Simulation summary

triclinic CdKSbI₅Br (P1) / PET-MAD-S 1.6+D3(BJ) (machine-learned potential) / V/N: 40.7 A^3/atom